Task: estimate the r²SCAN result for Lu4S3O4 (Amm2, no. 38).
Answer: formation energy -3.12 eV per atom

Q: What does LDA give for Cu5NiCo2 (I4/mmm, no. 139) (remark: doubtful: it includes the strain energy of another functional's geometry)?
A: The formation energy is 0.20 eV per atom.

Task: estimate the PET-OMAD-S (machine-learned potential) result for NaGaTe2 (I4/mcm, no. 140).
Answer: formation energy -0.56 eV per atom

Task: estimate the AM05+SOC result for MoPtAl2 (P4/mmm, no. 123).
Answer: formation energy -0.55 eV per atom

Task: estimate the vdW-DF-cx result for Mg2Cd2HgSeTe4 (Cm, no. 8).
Answer: formation energy -0.51 eV per atom

Task: estimate the vdW-DF-cx result for W2IrCu (I4/mmm).
Answer: formation energy 0.14 eV per atom

Experimentally, SiC (phase not stated) has a formation enthalpy of -0.338 eV/atom (298 K, marked uncertain).
Q: What does r²SCAN give for SiC (Pnnm, no. 58)?
A: The formation energy is 0.06 eV per atom.

Task: estimate the PET-OMAD-S (machine-learned potential) result for Na2HfCl2Br4 (C2/m, no. 12).
Answer: formation energy -1.68 eV per atom